First-principles data

Task: estimate the HSE result for a Se dopant on an O site (Se(O)) in monoclinic HfO2 (#14) (charge -1, spin 1/2, on the O site with 3 Hf at a mean 2.08 Å, about C1 symmetry, nucleus: O with 3 Hf at 2.03 to 2.18 Å, 2.18 Å from the atom with the most spin).
Answer: ¹⁷O isotropic hyperfine coupling constant -2.89 MHz, ¹⁷O anisotropic hfi parameter (A∥ − a)/2 -2.36 MHz, ¹⁷O nuclear quadrupole coupling e²Qq/h 1.81 MHz, EFG asymmetry parameter η 0.75, spin-up minus spin-down electron count in the atom's Voronoi cell 0.051 electrons and p-projected spin magnetization within the atom's PAW sphere 0.003 electrons

Task: estimate the r²SCAN on HSE06 geometries result for an Os dopant on an Al site (Os(Al)) in sapphire (Al2O3) (charge +3, spin 1, about C1 symmetry, nucleus: O with 1 Os at 1.90 Å and 3 Al at 1.91 to 2.10 Å, 1.9 Å from the atom with the most spin) (remark: in a test radical the isotropic part was over 25% off the all-electron value).
Answer: ¹⁷O isotropic hyperfine coupling constant -12.4 MHz and ¹⁷O anisotropic hfi parameter (A∥ − a)/2 7.45 MHz

Task: estimate the DD-PBE0 on HSE06 geometries result for Ga on Zr's site in monoclinic ZrO2 (P21/c) (charge 0, spin 1/2, about C1 symmetry, nucleus: O with 1 Ga at 2.03 Å and 2 Zr at 2.03 to 2.05 Å, 2.71 Å from the atom with the most spin) (remark: a lower, rearranged state exists).
Answer: ¹⁷O isotropic hyperfine coupling constant -2.37 MHz, ¹⁷O anisotropic hfi parameter (A∥ − a)/2 -4.22 MHz, ¹⁷O nuclear quadrupole coupling e²Qq/h -0.95 MHz and spin-up minus spin-down electron count in the atom's Voronoi cell 0.022 electrons